Calculated properties

crystal & system & functional & remark & ionization energy [eV] \\
\hline
ordered WS1.5Se0.5 & freestanding sheet, +0.75% equibiaxial in-plane strain & DFT-PBE & doubtful & 5.36 \\
WS2 & freestanding sheet & DFT (LDA) & - & 5.93 \\
MgAl2H8 & freestanding sheet, +1.5% equibiaxial in-plane strain & DFT (r2SCAN) & - & 8.15 \\
ZrS2 & freestanding sheet, -1% equibiaxial in-plane strain & DFT (LDA) & - & 6.42 \\